Calculated properties

When a (100) film of Ga2Al2P3Cl3 (about 10 Å thick (on the ordered crystal's own axes), with N for the outermost P) is calculated with GGA-PBEsol, the mean distance to the nearest neighbour is 2.064 Å, the height between the outermost atoms is 10.84 Å and the distance from a replaced site to the nearest atom of the rest of the film is 1.792 Å.
We ran PBE+D3(BJ) on a sheet of InGaSeTe (P3m1) (2 layers) (remark: doubtful) and found that its electron affinity is 4.67 eV.
When a 2D sheet of ZrPbS2F2 (P4mm, no. 99) (number of layers: 1) is calculated with PBE+D3(BJ) (remark: doubtful), the electron affinity is 4.77 eV.
When Ru2TaScSi2 (Pmn21, no. 31) is calculated with RPBE (remark: doubtful: it includes the strain energy of another functional's geometry), the formation energy is -0.72 eV per atom.
We ran LDA on the Ti2N2O(010) surface (Cmc21, no. 36) (12.0 Å thick) and found that its electron affinity is 3.00 eV.
When NbSb5O6 (I4/mmm, no. 139) is calculated with GGA-PBEsol, the density of states within about 0.4 eV of the Fermi level is 0.248 states/eV per atom and the highest zone-centre vibration of the computed cell is 454.9 cm⁻¹.
We ran rVV10 on AlB5N6 (P-62m) and found that its bulk modulus is 124 GPa.
We ran HSE on Ge5Si (P3m1, no. 156) and found that its calculated smallest direct gap is 0.805 eV.
We ran GGA-PBE on Al2NiRh (P4/mmm, no. 123) and found that its volume is 12.9 Å³ per atom.
When a 2D sheet of bulk Janus 3R-MoSSe (2-layer slab) is calculated with PET-MAD-S 1.6+D3(BJ) (machine-learned potential), the cleavage energy is 0.50 J/m².
We ran PBE+D3(BJ) on a 2D sheet of LiSbSe2 (P4/nmm, no. 129) (number of layers: 1) and found that its formation energy is -0.55 eV per atom.
When neutral Rb on the Cs site in SnRbCsI6 (F-43m, no. 216) (supercell of 36 atoms) is calculated with GGA-PBEsol, the mean outward shift of the defect site's first shell of neighbours is -0.020 Å and the largest shift of a host atom is 0.020 Å.
When a substitutional B impurity at the Si site (site 1 of 3) in WSiC2 (P3m1, no. 156) (16.7% B doping) is calculated with GGA-PBEsol, the density of states within about 0.4 eV of the Fermi level is 0.336 states/eV per atom.
We ran HSE03 on a sheet of V2Cl2FBr3 (remark: doubtful) and found that its electron affinity is 5.23 eV.
When the NiCuFe2(110) surface (P4/mmm, no. 123) (5.4 Å thick) is calculated with PET-OMat-S (machine-learned potential), the surface energy is 2.19 J/m².
We ran HSE06@PBE on the InGaO3(11-20) surface (R3c, no. 161) (5.3 Å thick) and found that its calculated band gap is 2.76 eV. In the lab, bulk InGaO3 (β-Ga2O3 type, C2/m) shows a band gap of 3.3 eV (approximate).
We ran LDA on a sheet of NbBiCl (P3m1) (1 layer) and found that its cleavage energy is 0.13 J/m².
When a substitutional Bi impurity at the Sn site in SnPb2Se3 (P-3m1, no. 164) (1-in-4 replacement) is calculated with SevenNet-l3i5 (machine-learned potential), the substitution energy is 0.40 eV.
When a substitutional Sb impurity at the Ge site in SiGe (Imm2, no. 44) (1-in-16 replacement) is calculated with AM05, the calculated gap between filled and empty levels is 0.000 eV.
We ran PW91 on NiCo2Si6 (I4/mmm, no. 139) (remark: doubtful: it includes the strain energy of another functional's geometry) and found that its formation energy is -0.43 eV per atom.
We ran GGA-PBEsol on the SnSiO4(100) surface (Pmn21, no. 31) (8.9 Å thick) and found that its calculated smallest direct gap is 0.520 eV.
We ran GGA-PBE on the (010) surface of ZrSiN2O (Cc) (11.5 Å film) and found that its surface energy is 1.45 J/m².
When the VZrN2(10-10) surface (R-3m, no. 166) (3.6 Å thick) is calculated with GGA-PBEsol, the density of states within about 0.2 eV of the Fermi level is 0.489 states/eV per atom.
We ran PBE0 on NbTa3Li2Na2O12 (R3, no. 146) (remark: doubtful: it includes the strain energy of another functional's geometry) and found that its energy of mixing from NaLiNb2O6 and NaLiTa2O6 in the R3 structure is 1.614 meV/atom.
When RuRh (C2/m) is calculated with GGA-PBE, the density is 12.19 g/cm³, the mean distance to the nearest neighbour is 2.659 Å, the lattice constant a is 9.825 Å, the lattice constant b is 2.718 Å, the lattice constant c is 4.724 Å and the β of the conventional cell is 118.2 °.
When Ge is calculated with optB86b-vdW, the bulk modulus is 61 GPa. In the lab, it shows a bulk modulus of 77.8 GPa (diamond, single crystal, from stiffness constants).
When a substitutional Al impurity at the Zn site (site 4 of 5) in Zn5MgO6 (Cm, no. 8) (1-in-15 replacement) is calculated with GGA-PBEsol, the lattice constant a is 11.81 Å, the lattice constant b is 3.240 Å, the lattice constant c is 7.642 Å, the mean distance from the doped site to its 4 nearest neighbours is 1.801 Å and the change in volume per atom is -0.007 %.
When neutral Li at an interstitial site in CuO (P42/mmc, no. 131) (supercell of 32 atoms) is calculated with GGA-PBEsol, the largest shift of a host atom is 0.226 Å.
We ran GGA-PBE on the InSb(110) surface (14.1 Å thick) and found that its mean distance to the nearest neighbour is 2.861 Å, its distance between the film's outermost nuclei is 12.33 Å and its shortest distance between two atoms is 2.846 Å.
When a 2D sheet of LaCeTeI2 (R3m, no. 160) (2-layer slab) is calculated with PBE+D3(BJ), the density of states within about 0.2 eV of the Fermi level is 1.444 states/eV per atom, the spin polarisation near the Fermi level is 68.03 % and the largest spin moment on one atom is 1.066 μB.
When a 2D sheet of BiSbTe3 (P21/m, no. 11) (2-layer slab) is calculated with RPBE+D3(BJ), the calculated smallest direct gap is 0.548 eV.
When the hcp Al(10-10) surface (P63/mmc, no. 194) (14.8 Å thick) is calculated with GGA-PBE, the work function is 4.24 eV. Measurements on Al (α-Al, fcc, Fm-3m) find a work function of 4.28 eV.